We ran WC on Ag2HgSiSeTe3 (Cm) (ordering with Cm symmetry, 50% of pairs unlike) (remark: doubtful: it includes the strain energy of another functional's geometry) and found that its E − E(Cm order, 67% unlike pairs) is 78.85 meV per atom.

We ran SCAN0 on Li2HgSiS3Se (Cm) (ordering with Cm symmetry, 50% of pairs unlike) (remark: doubtful: it includes the strain energy of another functional's geometry) and found that its E − E(Cm order, 67% unlike pairs) is 5.923 meV per atom.

When Li2HgSiSSe3 (Cm) (Cm order with 50% unlike pairs) is calculated with GGA-PBEsol, the E − E(Cm order, 67% unlike pairs) is 2.859 meV per atom.

We ran HSE on Cd2Zn3SeSTe3 (Cm) (ordering with Cm symmetry, 56% of pairs unlike) (remark: doubtful: it includes the strain energy of another functional's geometry) and found that its E − E(Cm order, 67% unlike pairs) is 0.346 meV per atom.

We ran GGA-PBEsol on CuHg2GaSe3S (Cm) (Cm order with 50% unlike pairs) and found that its E − E(Cm order, 67% unlike pairs) is -6.286 meV per atom.

When CdZn2HgSe3Te (Cc) is calculated with GGA-PBEsol, the E − E(Cm order, 67% unlike pairs) is 7.752 meV per atom.

When Cu2CdSnS3Se (P1) is calculated with r²SCAN, the E − E(Cm order, 67% unlike pairs) is 4.030 meV per atom.

When Cu2CdGeSeS3 (Cm) (Cm order with 50% unlike pairs) is calculated with BLYP (remark: doubtful: it includes the strain energy of another functional's geometry), the E − E(Cm order, 67% unlike pairs) is 19.58 meV per atom.

When Cd3AlGa2Bi3Te3 (Cc) is calculated with HSE (remark: doubtful: it includes the strain energy of another functional's geometry), the E − E(Cm order, 67% unlike pairs) is -0.069 meV per atom.

When MgCu2SiS2TeSe (P1) is calculated with PET-OMat-S (machine-learned potential), the E − E(Cm order, 67% unlike pairs) is 14.42 meV per atom.

When Cu2HgSiSeTe3 (Cc) is calculated with r²SCAN-L (remark: doubtful: it includes the strain energy of another functional's geometry), the E − E(Cm order, 67% unlike pairs) is 89.44 meV per atom.

We ran r²SCAN on Mg2AgGaTe3Se (P1) and found that its E − E(Cm order, 67% unlike pairs) is 9.090 meV per atom.

We ran SCAN on Cs3PSeS2 (Cc) (remark: doubtful: it includes the strain energy of another functional's geometry) and found that its E − E(Cm order, 67% unlike pairs) is -0.967 meV per atom.

When MgAg2SiTeSe3 (Cc) is calculated with LAK (remark: doubtful: it includes the strain energy of another functional's geometry), the E − E(Cm order, 67% unlike pairs) is 167.5 meV per atom.

We ran r²SCAN on LiCd2GaSe3S (Cm) (ordering with Cm symmetry, 50% of pairs unlike) and found that its E − E(Cm order, 67% unlike pairs) is 26.34 meV per atom.